formula; case; functional; remark; result
W at the Σ13 (510)[001] symmetric tilt grain boundary in bcc Mo; one solute atom per 0.76 nm²; RPBE; the same calculation in r2SCAN missed its lab check; minimum segregation energy over all sites, relative to a substitutional site in bulk Mo (negative if bound) 0.03 eV
Ru-segregated Mo(110)/TiN(001) coincidence interface; substitutional at the Mo site under greatest compression, 0.84 nm² per solute, 12:10 supercell matching, rotation 26.2°, in-plane strain in TiN of -1.9% and -4.1%; DFT-r2SCAN; "not checked against measurements; an idealized interface, with no sites tried inside the TiN"; E_seg vs. substitutional solute in bulk Mo (E_seg < 0: segregation favored) -0.49 eV
In at the Mo/α-Al2O3 coincidence phase boundary, (110) plane of Mo against the Al-terminated (0001) plane of α-Al2O3; substituting for Mo 1.5 Å from the interface plane, one solute atom per 0.77 nm², matched at 11:4 surface cells, rotated by 7.1°, Al2O3 strained by 2.4% and -3.9%; DFT-r2SCAN; "not checked against measurements; an idealized interface, with no sites tried inside the Al2O3; the cell's two interfaces act on each other across the thin layer"; E_seg vs. substitutional solute in bulk Mo (E_seg < 0: segregation favored) -0.67 eV
Cl at the Mo(110)/N-terminated wurtzite AlN(000-1) coincidence interface; substitutional at the Mo site under greatest compression, 0.84 nm² per solute, 6:5 supercell matching, rotation 19.5°, in-plane strain in AlN of 1.4% and -0.6%; DFT-r2SCAN; "not checked against measurements; an idealized interface, with no sites tried inside the AlN"; E_seg vs. substitutional solute in bulk Mo (E_seg < 0: segregation favored) -2.30 eV